Computed values

A substitutional tungsten impurity at the hafnium site in HfO2 (space group Pca2_1) (charge -3, spin 1/2, about C1 symmetry, nucleus: O with 1 W at 2.03 Å and 3 Hf at 2.04 to 2.86 Å, 2.03 Å from the atom with the most spin) was studied in PBEsol on HSE06 geometries (remark: the electron may be partly the host's own; the sign means little, as η is near 1), where its ¹⁷O C_Q equals -2.67 MHz.